Simulation summary

LaCuOS(102) grown on InP(110)
functional: r²SCAN+rVV10
work of separation W_sep: 0.841 J/m^2
shortest interatomic distance across the interface: 2.21 Å
interface dipole barrier: -1.10 eV

KI(100)/rhombohedral Al₂O₃(011̄2) heterostructure
functional: r²SCAN+rVV10 with HSE06 band edges
valence band step from Al₂O₃ to KI: 1.41 eV
conduction band step from Al₂O₃ to KI: -2.07 eV